DFT results

With MS2, we obtain for V_{N}⁰ (site 2 of 2) in β-germanium nitride (supercell of 28 atoms) (remark: doubtful: the moment doesn't fit the electron count, so bands are partly filled on this k-mesh) a net spin moment of the cell of 0.555 μB and a largest spin moment on one atom of 0.066 μB. With PBE+D3, we obtain for Sb_{Sn} in SnSi2O6 [C2] (1 out of 4) a net spin moment of the cell of 1 μB and a largest spin moment on one atom of 0.497 μB. With GGA-PBE, we obtain for Bi_{Te}⁰ (site 2 of 3) in a sheet of BiSb3S3Te3 (supercell of 20 atoms) (remark: doubtful) a net spin moment of the cell of 0.225 μB and a largest spin moment on one atom of 0.018 μB. With PBEsol+D3(BJ), we obtain for V_{Ga}⁰ (site 3 of 4) in Ga4Se3S [P3m1] (biaxially strained by -2.4% in the (0001) plane, cell of 32 atoms) (remark: doubtful: the moment doesn't fit the electron count, so bands are partly filled on this k-mesh) a net spin moment of the cell of 0.556 μB and a largest spin moment on one atom of 0.178 μB. Calculations on Ag substituting for Zn in MgZnSe2 [R3m] (1 in 7) with r²SCAN (remark: doubtful: the moment doesn't fit the electron count, so bands are partly filled on this k-mesh) yield a net spin moment of the cell of 0.795 μB and a largest spin moment on one atom of 0.113 μB. With r²SCAN, we obtain for Hf substituting for Nb in K2TaNbO6 [Pm] (1 in 4) (remark: doubtful) a net spin moment of the cell of 1 μB. Calculations on V_{Ge}⁰ in Ni6GeSi [P4/mmm] (supercell of 32 atoms) with GGA-PBE yield a net spin moment of the cell of 3.501 μB and a largest spin moment on one atom of 0.179 μB. With r2SCAN+D3(BJ), we obtain for O_{F} in lithium fluoride (LiF) (1 out of 27) a net spin moment of the cell of 1 μB and a largest spin moment on one atom of 0.760 μB. With HSE06, we obtain for V_{N}⁰ (next to 3 Ga and 1 In) in InGaAlN3 [P3m1] (supercell of 24 atoms) (remark: doubtful) a net spin moment of the cell of 0.500 μB and a largest spin moment on one atom of 0.064 μB. Calculations on a neutral Al vacancy in Ga3AlP4 [Pmm2] (32-atom cell) with LDA (remark: doubtful: the moment doesn't fit the electron count, so bands are partly filled on this k-mesh) yield a net spin moment of the cell of 1.782 μB and a largest spin moment on one atom of 0.272 μB. With HSE06, we obtain for Zn_{In} (site 3 of 4) in In5Sc3N8 [Cmm2] (20% Zn doping) (remark: doubtful) a net spin moment of the cell of 0.333 μB and a largest spin moment on one atom of 0.109 μB. With GGA-PBEsol, we obtain for B_{C} in K2PtC2 [P-3m1] (8.33% B doping) (remark: doubtful) a net spin moment of the cell of 1 μB and a largest spin moment on one atom of 0.259 μB. Calculations on N_{O} (next to 2 Zr) in PZT 50/50 (Pb2ZrTiO6) [Pmm2] (8.33% N doping) with PBEsol+U yield a net spin moment of the cell of 0.926 μB and a largest spin moment on one atom of 0.490 μB. With PBE+D3, we obtain for Ge substituting for As (site 2 of 4) in Ga5AlP2As4 [Pm] (12.5% Ge) (remark: doubtful) a net spin moment of the cell of 0.238 μB and a largest spin moment on one atom of 0.022 μB. Calculations on Ca_{Sc} (site 2 of 2) in ScAl3N4 [Cm] (1 out of 4) with GGA-PBE yield a net spin moment of the cell of 0.997 μB and a largest spin moment on one atom of 0.356 μB. With LDA, we obtain for V_{Ti}⁰ (site 2 of 2) in BST50 (BaSrTi2O6) [Cm] (supercell of 30 atoms) a net spin moment of the cell of 3.981 μB and a largest spin moment on one atom of 0.559 μB. With GGA-PBEsol, we obtain for V_{Fe}⁰ (site 3 of 3) in Ba3TiFe2O9 [P-3m1] (supercell of 30 atoms) a net spin moment of the cell of 8 μB and a largest spin moment on one atom of 2.084 μB. Calculations on a neutral I-on-Te antisite in BiTeI [P3m1] (27-atom cell) with r2SCAN+D3(BJ) (remark: doubtful) yield a net spin moment of the cell of 0.250 μB and a largest spin moment on one atom of 0.024 μB. Calculations on Cd_{Al} (site 2 of 4) in InAl2N3 [P3m1] (1 out of 12) with r2SCAN+D4 yield a net spin moment of the cell of 1 μB and a largest spin moment on one atom of 0.400 μB. With GGA-PBEsol, we obtain for Sc_{i}⁰ in wolframite-type scandium niobate (supercell of 24 atoms) a net spin moment of the cell of 1 μB and a largest spin moment on one atom of 0.177 μB. With GGA-PBEsol, we obtain for B substituting for Si in alpha-quartz SiO2 [P3121] (1 in 9) a net spin moment of the cell of 1 μB and a largest spin moment on one atom of 0.198 μB. Calculations on N substituting for Se (site 2 of 2) in Cd2SeS [P-4m2] (1 in 6) with PW91 (remark: doubtful) yield a net spin moment of the cell of 0.487 μB and a largest spin moment on one atom of 0.110 μB. With GGA-PBEsol, we obtain for V_{Al}⁰ (next to 3 As and 1 P) in Al2AsP [P3m1] (supercell of 36 atoms) (remark: doubtful) a net spin moment of the cell of 0.248 μB and a largest spin moment on one atom of 0.059 μB. With GGA-PBE, we obtain for Bi_{Zr} in tetragonal zirconia (1 out of 8) a net spin moment of the cell of 1 μB and a largest spin moment on one atom of 0.174 μB. Calculations on Co_{Cu} in copper vanadium selenide (Cu3VSe4) [P-43m] (1 out of 12) with GGA-PBEsol yield a net spin moment of the cell of 2 μB and a largest spin moment on one atom of 1.481 μB. With rVV10, we obtain for Te_{I} (site 1 of 5) in Pb3BrI5 [P3m1] (1 out of 20) a net spin moment of the cell of 0.999 μB and a largest spin moment on one atom of 0.299 μB. With GGA-PBEsol, we obtain for V_{Hf}⁰ (site 2 of 2) in Hf3ZrO8 [P-4m2] (supercell of 48 atoms) a net spin moment of the cell of 4 μB and a largest spin moment on one atom of 0.577 μB. With GGA-PBEsol, we obtain for Sb_{Te} in Mg2SeTe [Pmn2_1] (1 out of 8) a net spin moment of the cell of 0.998 μB and a largest spin moment on one atom of 0.235 μB. With WC, we obtain for S substituting for I in a sheet of LuTlPI (25% S) (remark: doubtful) a net spin moment of the cell of 0.000 μB and a largest spin moment on one atom of 0.000 μB. Calculations on V_{Y}⁰ in YScInN3 [P3m1] (supercell of 24 atoms) with r²SCAN yield a net spin moment of the cell of 2.946 μB and a largest spin moment on one atom of 0.342 μB. With optB88-vdW, we obtain for Nb_{Ti} in hafnium titanate (HfTiO4) [P2_12_12] (1 out of 4) a net spin moment of the cell of 0.999 μB and a largest spin moment on one atom of 0.321 μB. Calculations on Bi_{Ti} in Mn2TiSnO6 [R3] (1 out of 4) with GGA-PBE yield a net spin moment of the cell of 1 μB and a largest spin moment on one atom of 4.026 μB.